The band of the Si-C stretch of CH3 bonded to Si (mixed with the motion of the slab's own bonds; one mode per cell) at the reacting site after the step O-H* + SiMe3Cl → O-SiMe3* + HCl on SiO2 (amorphous, surface OH: 4.1 nm⁻²) (simulation cell of 1.5 nm²) was studied in rev-vdW-DF2 (remark: one small patch, and a learned potential made the glass; the product may have lower forms), where its avg. bond length (stretching bonds) equals 1.866 Å. The band of the Mo-Cl stretch of Cl bonded to Mo (mixed with the motion of the slab's own bonds; one mode per cell) at the reacting site after the step Si-H* + MoCl5 → Si-MoCl4* + HCl on Si(100)-(2×1)-H phase with all dimers doubly occupied as H–Si–Si–H (simulation cell of 1.2 nm²) was studied in rev-vdW-DF2 (remark: the product may have lower forms), where its avg. bond length (stretching bonds) equals 2.317 Å.